According to transition-state theory on optB88-vdW//r2SCAN+rVV10 (no better than guessing on published processes), the initial uptake of RuO4 after the inhibitor butanethiol (100 Pa; a layer with a one-molecule gap in each cell wherever it stays) on bare TiN(100) against amorphous SiO₂ terminated by 4.1 OH per nm² (precursor at 10 Pa) (remark: r2SCAN+rVV10 missed its lab check on sticking probabilities; first steps on ideal surfaces, not a film's selectivity; one patch of a glass that a learned potential made; the limits are for a further step that takes 1 s or no time; the slab has a lower form; this approach missed its lab check on selectivity; uptake on TiN(100) is rough) has a log₁₀ of uptake rate on TiN(100) over SiO₂ (lower limit, 150 °C) of 9.3, a log₁₀ of uptake rate on TiN(100) over SiO₂ (lower limit, 250 °C) of 7.7, a log₁₀ of uptake rate on TiN(100) over SiO₂ (lower limit, 350 °C) of 6.6, a log10 of the TiN(100)/SiO₂ uptake rate ratio, upper limit, at 150 °C of 21.4, a log10 of the TiN(100)/SiO₂ uptake rate ratio, upper limit, at 250 °C of 19.8 and a log10 of the TiN(100)/SiO₂ uptake rate ratio, upper limit, at 350 °C of 18.6.